Cu$_3$Ir$_4$O$_{12}$ (Im$\bar{3}$, #204), neutral interstitial Ir, 38-atom cell by AM05+U => density of states within about 0.4 eV of the Fermi level 0.656 states/eV per atom
La2AsSe (I41/amd) by HSE06 => density of states within about 0.4 eV of the Fermi level 0.329 states/eV per atom
Fe$_{15}$Si (Pm$\bar{3}$m, #221), neutral Si antisite on the Fe site (site 1 of 4), 32-atom cell by r2SCAN => density of states within about 0.4 eV of the Fermi level 0.522 states/eV per atom, spin polarisation near the Fermi level -31.05 %, net spin moment of the cell 74.26 μB, largest spin moment on one atom 2.771 μB
NiPd$_2$VGe$_2$ (P2$_1$/m, #11) by HSEsol => density of states within about 0.4 eV of the Fermi level 0.410 states/eV per atom